{"formula": "FeSi", "sg": "Pm-3m", "xc": "rVV10", "N(E) within ~0.4 eV of EF [states/eV per atom]": 0.489}
{"formula": "Ni₂ScGe₂ (nickel scandium germanide)", "sg": "I4/mmm", "xc": "HSE06", "atomic volume [Å³ per atom]": 14.9}
{"formula": "In3Ga2AlP6", "sg": "Pmm2", "xc": "PBEsol", "remark": "doubtful", "average high-frequency dielectric constant": 10.54, "average κL at 300 K [W/mK]": 27.64, "mean κ_lat of the monoisotopic crystal at T = 300 K [W/mK]": 28.01, "directionally averaged long-wavelength refractive index": 3.247}
{"formula": "Ca-Mg-Cd-Al compound Ca₆MgCd₃Al₂", "sg": "I4mm", "xc": "SOGGA", "atomic volume [Å³ per atom]": 26.4}